Sr₄AuSb₂ [R3̄m, no. 166] / r2SCAN+rVV10 / volume 34.2 Å³/atom
TbPd₂Si [Pnma, no. 62] / DFT (r2SCAN) / states at the Fermi level per eV per atom of its element (Tb 5d) 0.48 / states at the Fermi level per eV per atom of its element (Pd 4d) 0.16 / states at the Fermi level per eV per atom of its element (Si 3p) 0.35
ruthenium monoboride (RuB) [Immm, no. 71] / DFT (r2SCAN) / electrons per atom (filled shells, Ru 4d) 7.1 / band centre from the Fermi level (filled shells, Ru 4d) -3.61 eV / electrons per atom (filled shells, B 2p) 2.3 / band centre from the Fermi level (filled shells, B 2p) -5.14 eV
Mg₃CrHf₂N₆ [C2/m, no. 12] / DFT (r2SCAN) / field gradient Vzz (Cr) 2.80 ×10²¹ V/m² / field gradient's asymmetry (Cr) 0.66 / quadrupole coupling size (Cr) 10.2 MHz / highest NQR line (Cr) 5.44 MHz / field gradient Vzz (Hf) -3.77 ×10²¹ V/m² / field gradient's asymmetry (Hf) 0.66
LaCu₂Sb₂O₄Te₂ [I4/mmm, no. 139] / r2SCAN+rVV10 / interband ε2 (3 eV) 5.0 / interband ε2 (5 eV) 5.2
Zr₂AlN [R3̄m, no. 166] / DFT (r2SCAN) / absorption of a small sphere in water (400 to 700 nm) 14 μm²/μm³ / absorption of a small sphere in water (700 to 1350 nm) 5.1 μm²/μm³
Nb5VRu4 [P4/mmm] / DFT (r2SCAN) / mean Bader basin volume (Nb) 14.2 Å³ / mean Bader basin volume (V) 12.3 Å³ / mean Bader basin volume (Ru) 18.5 Å³
Rb2US2Cl4 [C2/m] / r2SCAN+rVV10 / mean Bader charge (Rb) 0.87 e / mean Bader charge (U) 2.29 e / mean Bader charge (S) -0.73 e / mean Bader charge (Cl) -0.64 e